[r2SCAN molecular dynamics] H-terminated Si0.5Ge0.5(100)-(2×1) (one H per dimer atom) after addition of 3.3 HF per nm², recoil ejection of SiHF from the surface, COM kick to SiHF along the outward normal, E_recoil = 5.479 eV, 2 Si-Ge bonds to slab, group's Si at depth 3.13 Å from topmost atom, A_cell = 1.22 nm², T = 0 K, one run: rise of the SiHF (at 11.8 fs) = 0.540 Å, rise of the SiHF (at 23.8 fs) = 1.01 Å, rise of the SiHF (at 40.3 fs) = 1.51 Å, rise of the SiHF (at 65.8 fs) = 2 Å, rise of the SiHF (at 106.3 fs) = 2.5 Å, rise of the SiHF (at 154.28 fs) = 3 Å